First-principles data

compound, space group, system, functional, density of electronic states g(E) within roughly 0.4 eV on either side of the Fermi level [states/eV per atom]
Hf2PtGe2, C2/m, "Fe_Pt center, 25% Fe-doped", r²SCAN, 0.425